Calculated properties

With LAK on r2SCAN geometries, we obtain for heavily vanadium-doped ZnO (P63mc, 6.25% of the zinc replaced, 2.6×10²¹ dopant atoms/cm³) (periodic array of neutral dopants, at the undoped r2SCAN lattice, no spin-orbit coupling) (remark: not checked against measurements; the Fermi level is uncertain) a Fermi energy measured from the bottom of the conduction band of 1.606 eV. With rev-vdW-DF2, we obtain for Al(CH3CH(CH2)CH3)2Cp adsorbed on Al/Cu-terminated θ-CuAl2(101) a nearest surface Cu distance from adsorbate Al of 2.56 angstrom, a shortest Al_ads–Al_surf distance of 2.92 angstrom, a nearest surface Al distance from adsorbate C of 2.25 angstrom, a max. Al-C bond length (adsorbate) of 2.35 angstrom and a d_max(C-C) within the adsorbate of 1.54 angstrom. With DD-PBE0 on HSE06 geometries, we obtain for Be on Ga's site next to F on O's site in beta-Ga2O3 [C2/m] (charge +1, spin 1/2, on the Ga site with 4 O at a mean 1.84 Å and the O site with 3 Ga at a mean 1.91 Å, about C1 symmetry) a summed spin population Σρ(Be) of -0.01 electrons, a summed spin population Σρ(F) of 0.01 electrons, a summed spin population Σρ(Ga) of -0.02 electrons and a summed spin population Σρ(O) of 1.02 electrons. With r2SCAN+rVV10, we obtain for the etch step (*N)3SiF + H(g) → (*N)2SiHF + *N• (H• breaking the Si-N back bond, from the Si side) on amorphous Si3N4 surface with 4.3 F/nm² and 4.3 NH/nm² (at a site with one Si that starts bonded to F at 1.58, N at 1.73, N at 1.77 and N at 1.80 Å, whose 1.80 Å bond breaks, 1.16 nm² cell) (remark: its edge-sharing tetrahedra may be unusually reactive; one patch of a glass that a learned potential made; one site of one small amorphous model; the surface is metastable, as it has a lower form) an outward dipole moment of the cell with the products adsorbed, relative to the unreacted surface of -0.04 e Å. With RPBE on rescaled rev-vdW-DF2 geometries, we obtain for a single Nb dopant replacing a host atom 3.0 Å under the Ru(10-10) surface (remark: the same calculation in rev-vdW-DF2 missed its lab check on pure metals) a substitution energy of Nb for Ru relative to bulk Nb and bulk Ru of -0.84 eV and an E_seg (vs. equivalent site 4.6 Å deep, negative when this site is preferred) of -0.24 eV. With optB88-vdW//rev-vdW-DF2, we obtain for the reaction Si3H8* → SiH3SiHSiH3* + H* on Si-terminated IrSi(011) (axes b < a < c) precovered with 7.6 Si per nm² (1.57 nm² cell) (remark: not checked against measurements) a reaction energy with each species adsorbed separately of -1.14 eV. Calculations on Ga_Al-Hf_Al in alpha-alumina (charge 0, spin 1/2, about C3 symmetry, nucleus: O with 3 Al at 1.85 to 2.00 Å and 1 Ga at 1.87 Å, 1.87 Å from the atom with the most spin, mean of 3 alike) with hybrid DFT (HSE06) (remark: this charge is never the stable one) yield a smallest-magnitude principal value of the ¹⁷O hyperfine tensor of -30.3 MHz, a principal component of A(¹⁷O) with the second-largest magnitude of -30.5 MHz, a ¹⁷O principal hyperfine coupling constant (largest in magnitude) of -44.1 MHz and a core-polarization contribution to the ¹⁷O isotropic hyperfine coupling constant of 2.97 MHz. Calculations on thermal ALD of Mo5Si3 on Si-terminated Mo5Si3(110) from MoF6, then SiH2Cl2 (doses: 10 Pa for 2 s then 100 Pa for 10 s, with 5 s purges) with a mean-field microkinetic model on r2SCAN+rVV10//rev-vdW-DF2 (worse than guessing on published processes) (remark: this model missed its lab check; some by-products' volatility is assumed; saturation is unsure, as dense layers rebuild the surface; no growth of Mo5Si3; that may be false, as this functional puts deposition too far uphill) yield a net per-cycle Mo growth at 100 °C of 0.00 atoms/nm², a net per-cycle Si growth at 100 °C of 0.00 atoms/nm², a net per-cycle Mo growth at 200 °C of 0.00 atoms/nm² and a net per-cycle Si growth at 200 °C of 0.00 atoms/nm². Calculations on gaseous Ta(NtBu)(NEtMe)3 (name: (tert-butylimido)tris(ethylmethylamido)tantalum (TBTEMT)) with G0W0@ωB97X-D3(BJ)//ωB97X-D3(BJ) (remark: not checked against measurements) yield an electron binding energy of occupied level 31, numbered downward from the highest with degenerate levels taken together of 27.0 eV. Calculations on Ge_In-Mg_In in cubic indium oxide (charge 0, on the In site with 6 O at 2.18 Å and the In site with 6 O at 2.13 to 2.23 Å) with DFT (r2SCAN) (remark: such values missed their lab check) yield an initial-state O 1s core-level binding-energy shift relative to the perfect crystal, averaged over 2 atoms 3.4 Å from the defect center of 0.23 eV and an O 1s binding energy shift relative to defect-free bulk in the initial-state approximation (single atom 3.6 Å from the defect centre) of -0.55 eV. With rev-vdW-DF2, we obtain for an ordered monolayer of the amine C8H19N (R-NH2 → RNH2*, R = octyl) on bare tetragonal SrTiO3(001), TiO2-ended (4.95 molecules per nm², 3 per cell) (remark: not checked against measurements) a monolayer formation energy per molecule from the uncoated substrate and the vapor (negative values favorable) of -1.62 eV and a ΔE_rxn per unit area (vs uncoated surface + gas, negative if exothermic) of -8.0 eV/nm². With r2SCAN+rVV10, we obtain for the reaction Sc(Me2amd)* + 2 F* → Sc vacancy + ScF2(Me2amd)(g) (Me2amd = N,N'-dimethylacetamidinate) at a top Sc atom (originally bonded to 6 F) on ScF3(100) at its sixfold site (1.62 nm² cell) (remark: not checked against measurements; includes a rearrangement of the surface; the vacancy's form may be peculiar to r2SCAN+rVV10) an E_des(etch product) of 4.69 eV. With PBEsol on r2SCAN geometries, we obtain for diffusion of interstitial palladium in Zr (zirconium) [P6_3/mmc] (remark: not checked against measurements; activation energies built on it missed their lab check) a migration energy for three-dimensional diffusion of 0.18 eV. With r2SCAN+rVV10, we obtain for α-quartz SiO2(10-10) with 7.6 vicinal silanols per nm², after replacing 5.3 OH per nm² by Cl (1.31 nm² cell) a q_Si from Bader analysis before modification, averaged over surface Si that will bond to 1 added Cl of 3.35 e, a mean net atomic charge (Bader) after modification, surface Si with 1 added Cl neighbors of 3.29 e, a mean Si–O back-bond length before modification, for back bonds that stay intact, surface Si bonded to 1 of the added Cl of 1.618 angstrom and a mean bond distance from surface Si carrying 1 added Cl to its back-bonded O neighbours, intact bonds, after modification of 1.613 angstrom. Calculations on Co_C at a Lomer edge dislocation in C (carbon) [Fd-3m] (Burgers vector 1/2⟨110⟩, line along ⟨110⟩, glide plane (001), core structure: 5/7 ring, one defect per 10.1 Å of line) with DFT (r2SCAN) (remark: this method missed its lab check in Si; the crystal between the cell's cores is strongly sheared) yield a dislocation binding energy with the Fermi level at the middle of the band gap, positive if attractive, defect charge 0 in the bulk and -1 at the dislocation core of 5.01 eV, an Eb to the dislocation (q = +1, Eb > 0 attractive) of 3.45 eV, an Eb to the dislocation (q = 0, Eb > 0 attractive) of 4.84 eV, an Eb to the dislocation (q = -1, Eb > 0 attractive) of 5.78 eV and an Eb to the dislocation (q = -2, Eb > 0 attractive) of 6.49 eV. Calculations on the etch step *OH + *OH → *O + H2O(g) (H2O forming from OH and a neighbouring OH; once the site has reacted with 2 HBr) on adsorbate-free NiO(100) (1.38 nm² cell) with HSE06-D3(BJ)//r2SCAN+rVV10 (remark: not checked against measurements; includes a rearrangement after desorption; no Hubbard U; other bonds change too) yield an energy change on desorption of the gaseous product of -0.20 eV. With DD-PBE0, we obtain for O_i in a-In-Ga-Zn-O (In:Ga:Zn = 3:1:1) (remark: a learned potential made the glass; not checked against measurements; it may sooner change its charge at most sites; a lower hop is often missed) a standard deviation over sites of the lowest single-hop barrier (charge -2, the spare oxide ion moves on) of 0.37 eV and a standard deviation over sites of the lowest single-hop barrier (charge 0, the O-O bond passes to another pair of O) of 0.24 eV. Calculations on the band of the antisymmetric C-H stretch of CH3 bonded to Ga (2 modes per cell) at the reacting site after the step O-GaMe2* + H2O → O-GaMe(OH)* + CH4 (earlier: GaMe3 binds at O-H and loses Me as CH4) on amorphous InGaZnO4 with 6.9 OH per nm² (1.2 nm² cell) with DFT (PBEsol) (remark: not checked against measurements; one small patch, and a learned potential made the glass; the product may have lower forms) yield an IR intensity per cell from the dynamic dipole normal to the surface of 0.2 km/mol. With ωB97M-V//r2SCAN+rVV10, we obtain for MeOH adsorbed on hydroxylated monoclinic ZrO2(-111), with 2.3 terminal OH, 2.3 bridging OH and 2.3 H2O per nm² (coverage 0.75 per nm², intact) (remark: not checked against measurements) a ΔE_ads (negative means binding) of -1.18 eV. With rev-vdW-DF2, we obtain for N2H4* → 2 NH2* on F-precovered Rh(111) (11.9 F/nm²) (1.01 nm² cell) (remark: not checked against measurements; the layer rearranges into a higher form than its reference, and a lower one may exist) a reaction energy with each species adsorbed separately of 0.72 eV. With PBEsol at r2SCAN's lattice, we obtain for B_Si-Y_Hf in hafnon (hafnium silicate) (charge 0, Cs symmetry, local vibrational mode: the highest of 3) (remark: its lab check passed, but had no case like this) a vibrational frequency in the harmonic approximation of 1204 cm⁻¹. Calculations on Ti on Al's site in rhombohedral LaAlO3 [R-3c] (net spin 0 μB at charge +1 and 1 μB at charge 0) with DD-r2SCAN (remark: such values missed their lab check) yield a 0 K emission peak width (FWHM) for capture of a CBM electron by the +1 charge state of 0.56 eV and an emission bandwidth at 0 K for hole capture by a center of charge 0 of 0.57 eV. With DFT (r2SCAN), we obtain for InAlP2:Cd (P-4m2, [Cd] = 6.8×10²⁰ cm⁻³, 6.25% of In sites) (ordered alloy, periodic array of neutral dopants, at the undoped r2SCAN lattice, no spin-orbit coupling) (remark: not checked against measurements) a valence band maximum minus Fermi energy for the pristine crystal with an equal number of holes in the rigid-band picture of 0.213 eV and a density of states at the Fermi energy for a rigid-band model of the pristine host with equal hole density of 6.8e+21 per eV per cm³. With r2SCAN with a full core hole, we obtain for an O atom (neighbours In at 2.14 Å (which has 6 O), In at 2.18 Å (6 O), In at 2.24 Å (5 O), In at 2.40 Å (5 O)) in amorphous 4:1:1 indium-gallium-zinc oxide (defect-free, quenched sample 7, rearranged to a lower form, 1 eV broadening, energy scale calibrated to ZnO's measured peak) (remark: not checked against measurements; a learned potential made the glass) an O K-edge XANES peak height (absolute cross section, peak 1 of 3) of 1.29 Mb, a peak absorption cross section at the oxygen K edge (2nd peak out of 3) of 0.68 Mb and an O K-edge XAS peak height (absolute cross section, 3rd of 3 peaks) of 0.92 Mb.